First-principles data

r2SCAN meta-GGA run on near-interface Si dangling bond (three N neighbours) with an extra H, Si3N4 on polar-face Al0.25Ga0.75N, N-face (000-1) Al0.25Ga0.75N/a-Si3N4 interface 2, 5.1 Å into the Si3N4 (remark: one site in one model; a lower structure may be missing; the defect moves or rebonds away from this site; not checked against measurements) finished: binding energy (positive if bound) relative to interstitial H 5.7 Å into the amorphous Si3N4 (Fermi level at the CBM of Al0.25Ga0.75N) = 0.97 eV